We ran r²SCAN on LaCu2AlS4 (space group I222, orthorhombic) and found that its Cu quadrupolar coupling magnitude is 41.0 MHz, its position of the highest-frequency peak in the copper NQR spectrum is 21.7 MHz, its V_zz at the Al nucleus is 0.132 ×10²¹ V/m², its aluminum electric field gradient (EFG) asymmetry parameter is 0.58, its Al quadrupolar coupling magnitude is 0.469 MHz and its position of the highest-frequency peak in the aluminum NQR spectrum is 0.133 MHz. We ran r²SCAN on TiCuZn2 (space group P4/mmm) and found that its Cu quadrupolar coupling magnitude is 3.13 MHz, its position of the highest-frequency peak in the copper NQR spectrum is 1.56 MHz, its V_zz at the Zn nucleus is -1.96 ×10²¹ V/m², its zinc electric field gradient (EFG) asymmetry parameter is 0.00, its Zn quadrupolar coupling magnitude is 5.79 MHz and its position of the highest-frequency peak in the zinc NQR spectrum is 1.74 MHz. When CsCaInO3 (space group Cmcm, orthorhombic) is calculated with r²SCAN, the Ca quadrupolar coupling magnitude is 0.603 MHz, the position of the highest-frequency peak in the calcium NQR spectrum is 0.119 MHz, the V_zz at the In nucleus is -4.85 ×10²¹ V/m², the indium electric field gradient (EFG) asymmetry parameter is 0.60, the In quadrupolar coupling magnitude is 90.5 MHz and the position of the highest-frequency peak in the indium NQR spectrum is 14.6 MHz. When Ca2NiIrZn (space group Imm2) is calculated with r²SCAN, the Ni quadrupolar coupling magnitude is 13.8 MHz, the position of the highest-frequency peak in the nickel NQR spectrum is 6.93 MHz, the V_zz at the Zn nucleus is 8.60 ×10²¹ V/m², the zinc electric field gradient (EFG) asymmetry parameter is 0.66, the Zn quadrupolar coupling magnitude is 25.4 MHz and the position of the highest-frequency peak in the zinc NQR spectrum is 7.09 MHz. We ran r2SCAN+U on Sr2YBiCu2O7 (space group Ima2, orthorhombic) and found that its Cu quadrupolar coupling magnitude is 56.4 MHz and its position of the highest-frequency peak in the copper NQR spectrum is 28.2 MHz. When PbInI2Cl (space group Cmcm, orthorhombic) is calculated with r2SCAN+rVV10, the Cl quadrupolar coupling magnitude is 8.99 MHz and the position of the highest-frequency peak in the chlorine NQR spectrum is 4.64 MHz. When TaMnIrPt (space group Pmmm) is calculated with r²SCAN, the Mn quadrupolar coupling magnitude is 12.3 MHz and the position of the highest-frequency peak in the manganese NQR spectrum is 3.26 MHz. We ran r2SCAN+rVV10 on Cu2InGaTe4 (space group I-4) and found that its Ga quadrupolar coupling magnitude is 2.04 MHz, its position of the highest-frequency peak in the gallium NQR spectrum is 1.02 MHz, its V_zz at the Te nucleus is -25.5 ×10²¹ V/m² and its tellurium electric field gradient (EFG) asymmetry parameter is 0.69. We ran r2SCAN+rVV10 on SrGeF4 (space group P4/nmm, tetragonal) and found that its Ge quadrupolar coupling magnitude is 89.4 MHz and its position of the highest-frequency peak in the germanium NQR spectrum is 14.9 MHz. When TiNbPd2 (space group P4/mmm, tetragonal) is calculated with r²SCAN, the Pd quadrupolar coupling magnitude is 6.27 MHz and the position of the highest-frequency peak in the palladium NQR spectrum is 1.88 MHz. We ran r2SCAN+rVV10 on CsAg2SbCl6 (space group R3, rhombohedral) and found that its Sb quadrupolar coupling magnitude is 76.1 MHz and its position of the highest-frequency peak in the antimony NQR spectrum is 22.8 MHz. We ran r2SCAN+U on Li2CuCoF6 (space group P21/c, monoclinic) and found that its Cu quadrupolar coupling magnitude is 106 MHz, its position of the highest-frequency peak in the copper NQR spectrum is 53.1 MHz, its V_zz at the Co nucleus is 9.71 ×10²¹ V/m², its cobalt electric field gradient (EFG) asymmetry parameter is 0.39, its Co quadrupolar coupling magnitude is 98.6 MHz and its position of the highest-frequency peak in the cobalt NQR spectrum is 20.8 MHz. When Cr2Pt5Al (space group Pbam, orthorhombic) is calculated with r²SCAN, the Al quadrupolar coupling magnitude is 4.89 MHz and the position of the highest-frequency peak in the aluminum NQR spectrum is 1.46 MHz. We ran r2SCAN+rVV10 on BaCaAs (space group I4/mmm, tetragonal) and found that its Ca quadrupolar coupling magnitude is 0.483 MHz, its position of the highest-frequency peak in the calcium NQR spectrum is 0.098 MHz, its V_zz at the As nucleus is -1.47 ×10²¹ V/m², its arsenic electric field gradient (EFG) asymmetry parameter is 0.00, its As quadrupolar coupling magnitude is 11.0 MHz and its position of the highest-frequency peak in the arsenic NQR spectrum is 5.52 MHz. When W6MoCr (space group Cmmm, orthorhombic) is calculated with r²SCAN, the Cr quadrupolar coupling magnitude is 0.607 MHz and the position of the highest-frequency peak in the chromium NQR spectrum is 0.304 MHz. When Cr5GeB2 (space group I4/mcm, tetragonal) is calculated with r²SCAN, the B quadrupolar coupling magnitude is 0.494 MHz and the position of the highest-frequency peak in the boron NQR spectrum is 0.256 MHz.